DFT results

Task: estimate the r2SCAN result for a CSc$_{2}$Se(10$\bar{1}$4) slab in R$\bar{3}$m, no. 166 (remark: on (10−14), N next to Sc, H to C and Sc).
Answer: NH$_{3}$ dissociation barrier relative to the adsorbed molecule at the r2SCAN level 0.66 eV and NH$_{3}$ dissociation TS energy (r2SCAN) -0.32 eV

Task: estimate the r2SCAN result for the (103) surface of HfNb4C3NH in Cm (remark: on the second side of (103), N next to Hf, H to C and Hf).
Answer: NH$_{3}$ dissociation barrier relative to the adsorbed molecule at the r2SCAN level 0.99 eV and NH$_{3}$ dissociation TS energy (r2SCAN) -0.24 eV

Q: What does r2SCAN give for the (113) surface of CaSmHf8C3N7 in P2/m (remark: on (113), N next to Hf, H to Hf and N)?
A: The NH$_{3}$ dissociation barrier relative to the adsorbed molecule at the r2SCAN level is 0.65 eV and the NH$_{3}$ dissociation TS energy (r2SCAN) is -0.25 eV.

Q: What does r2SCAN give for a CN$_{4}$Ti$_{5}$(10$\bar{1}$10) slab in R$\bar{3}$m, no. 166 (remark: on (1 0 −1 10), N next to Ti, H to N and Ti)?
A: The NH$_{3}$ dissociation barrier relative to the adsorbed molecule at the r2SCAN level is 0.96 eV, the r2SCAN E$_{act}$ for surface dissociation of NH$_{3}$ (gas-phase initial state) is 0.26 eV and the NH$_{3}$ dissociation TS energy (r2SCAN) is 0.26 eV.

Task: estimate the r2SCAN result for a HfN$_{3}$Nd$_{2}$(10$\bar{1}$2) slab in P$\bar{3}$m1, no. 164 (remark: on (10−12), N next to Hf, H to Hf and N).
Answer: NH$_{3}$ dissociation barrier relative to the adsorbed molecule at the r2SCAN level 0.39 eV and NH$_{3}$ dissociation TS energy (r2SCAN) -0.37 eV

Q: What does r2SCAN give for a Heusler Co$_{2}$GaHf(110) slab (remark: on (110), N next to Hf, H to Co and Hf)?
A: The NH$_{3}$ dissociation barrier relative to the adsorbed molecule at the r2SCAN level is 0.78 eV and the NH$_{3}$ dissociation TS energy (r2SCAN) is -0.47 eV.

Q: What does r2SCAN give for a Ca$_{3}$OZn(100) slab in Pm$\bar{3}$m, no. 221 (remark: on the Ca2O side of (100), N next to Ca, H to Ca and O)?
A: The NH$_{3}$ dissociation barrier relative to the adsorbed molecule at the r2SCAN level is 0.73 eV, the r2SCAN E$_{act}$ for surface dissociation of NH$_{3}$ (gas-phase initial state) is 0.08 eV and the NH$_{3}$ dissociation TS energy (r2SCAN) is 0.08 eV.

Q: What does r2SCAN give for a La$_{8}$S$_{3}$SiTe$_{4}$(01$\bar{1}$2) slab in R$\bar{3}$m, no. 166 (remark: on the La4SiTe2S side of (01−12), N next to La, H to La and Si)?
A: The NH$_{3}$ dissociation barrier relative to the adsorbed molecule at the r2SCAN level is 0.90 eV, the r2SCAN E$_{act}$ for surface dissociation of NH$_{3}$ (gas-phase initial state) is 0.09 eV, the adsorption energy ΔE$_{ads}$ of NH$_{3}$ dissociated into neighboring fragments, calculated with r2SCAN is -1.11 eV and the NH$_{3}$ dissociation TS energy (r2SCAN) is 0.09 eV.

Q: What does r2SCAN give for the (10-110) surface of Zr5C3N2 in R-3m (remark: on (1 0 −1 10), N next to Zr, H to C and Zr)?
A: The NH$_{3}$ dissociation barrier relative to the adsorbed molecule at the r2SCAN level is 0.78 eV and the NH$_{3}$ dissociation TS energy (r2SCAN) is -0.05 eV.

Q: What does r2SCAN give for the (103) surface of ThAu2AlSi in P4/nmm (remark: on (103), nearest to Al and Th)?
A: The NH$_{3}$ dissociation barrier relative to the adsorbed molecule at the r2SCAN level is 1.01 eV and the NH$_{3}$ dissociation TS energy (r2SCAN) is -0.12 eV.

Task: estimate the r2SCAN result for the (10-110) surface of Y2Zr3CN4 in R3m (remark: on the second side of (1 0 −1 10), N next to Y, H to N and Y).
Answer: NH$_{3}$ dissociation barrier relative to the adsorbed molecule at the r2SCAN level 0.56 eV and NH$_{3}$ dissociation TS energy (r2SCAN) -0.23 eV

Task: estimate the r2SCAN result for a Ge$_{13}$Li$_{3}$Mg$_{22}$Zr(13$\bar{4}$1) slab in R3, no. 146 (remark: on the Mg12Zr side of (13−41), N next to Zr, H to Ge and Zr).
Answer: NH$_{3}$ dissociation barrier relative to the adsorbed molecule at the r2SCAN level 0.91 eV, NH$_{3}$ dissociation TS energy (r2SCAN) -0.62 eV and adsorption energy ΔE$_{ads}$ of NH$_{3}$ dissociated into neighboring fragments, calculated with r2SCAN -1.27 eV

Task: estimate the r2SCAN result for a C$_{4}$UZr$_{3}$(100) slab in I4$_{1}$32, no. 214 (remark: on (100), N next to Zr, H to C and Zr).
Answer: NH$_{3}$ dissociation barrier relative to the adsorbed molecule at the r2SCAN level 0.68 eV and NH$_{3}$ dissociation TS energy (r2SCAN) -0.15 eV

Task: estimate the r2SCAN result for a Ga$_{3}$S$_{11}$TeY$_{15}$(11$\bar{3}$) slab in P1, no. 1 (remark: on the first side of (11−3), N next to Y, H to Ga and Y).
Answer: NH$_{3}$ dissociation barrier relative to the adsorbed molecule at the r2SCAN level 0.87 eV and NH$_{3}$ dissociation TS energy (r2SCAN) -0.17 eV

Q: What does r2SCAN give for a Cu$_{6}$Ga$_{6}$Y(101) slab in Immm, no. 71 (remark: on the YCu2Ga2 side of (101), N next to Y, H to Cu and Y)?
A: The NH$_{3}$ dissociation barrier relative to the adsorbed molecule at the r2SCAN level is 1.06 eV and the NH$_{3}$ dissociation TS energy (r2SCAN) is -0.07 eV.

Task: estimate the r2SCAN result for a L21 Co$_{2}$LuSn(110) slab (remark: on (110), N next to Lu, H to Co and Lu).
Answer: NH$_{3}$ dissociation barrier relative to the adsorbed molecule at the r2SCAN level 0.88 eV and NH$_{3}$ dissociation TS energy (r2SCAN) -0.19 eV

Q: What does r2SCAN give for the (100) surface of PrTiO3 in Pnma (remark: on (100), N next to Pr and Ti, H to O and Pr)?
A: The NH$_{3}$ dissociation barrier relative to the adsorbed molecule at the r2SCAN level is 0.42 eV and the NH$_{3}$ dissociation TS energy (r2SCAN) is -0.56 eV.

Task: estimate the r2SCAN result for a C$_{3}$Ca$_{3}$Eu$_{2}$P$_{2}$(010) slab in Pnma, no. 62 (remark: on (010), N next to Ca and Eu, H to Ca, Eu and P).
Answer: NH$_{3}$ dissociation barrier relative to the adsorbed molecule at the r2SCAN level 0.52 eV and NH$_{3}$ dissociation TS energy (r2SCAN) -0.66 eV

Q: What does r2SCAN give for a COSc$_{2}$(100) slab in Fd$\bar{3}$m, no. 227 (remark: on (100), N next to Sc, H to C and Sc)?
A: The NH$_{3}$ dissociation barrier relative to the adsorbed molecule at the r2SCAN level is 0.46 eV and the NH$_{3}$ dissociation TS energy (r2SCAN) is -0.32 eV.

Task: estimate the r2SCAN result for the (001) surface of Hf4TaN4H in I4/m (remark: on (001), next to Hf).
Answer: NH$_{3}$ dissociation barrier relative to the adsorbed molecule at the r2SCAN level 1.01 eV, NH$_{3}$ dissociation TS energy (r2SCAN) -0.04 eV and adsorption energy ΔE$_{ads}$ of NH$_{3}$ dissociated into neighboring fragments, calculated with r2SCAN -2.30 eV

Task: estimate the r2SCAN result for a CaLi$_{4}$O(001) slab in P4/nmm, no. 129 (remark: on the CaO side of (001), N next to Ca, H to Ca and O).
Answer: NH$_{3}$ dissociation barrier relative to the adsorbed molecule at the r2SCAN level 0.47 eV and NH$_{3}$ dissociation TS energy (r2SCAN) -0.11 eV

Task: estimate the r2SCAN result for the (10-14) surface of CaHfN2 in R-3m (remark: on (10−14), N next to Ca, H to Ca and N).
Answer: NH$_{3}$ dissociation barrier relative to the adsorbed molecule at the r2SCAN level 0.33 eV and NH$_{3}$ dissociation TS energy (r2SCAN) -0.27 eV

Q: What does r2SCAN give for a Ca$_{2}$N$_{2}$Zn(001) slab in I4/mmm, no. 139 (remark: on (001), N next to Ca, H to Ca and N)?
A: The NH$_{3}$ dissociation barrier relative to the adsorbed molecule at the r2SCAN level is 0.17 eV and the NH$_{3}$ dissociation TS energy (r2SCAN) is -0.4 eV.

Q: What does r2SCAN give for a Mg$_{2}$Si$_{2}$TeY$_{2}$(11$\bar{2}$0) slab in R3m, no. 160 (remark: on (11−20), N next to Y, H to Si and Y)?
A: The NH$_{3}$ dissociation barrier relative to the adsorbed molecule at the r2SCAN level is 1.05 eV and the NH$_{3}$ dissociation TS energy (r2SCAN) is -0.26 eV.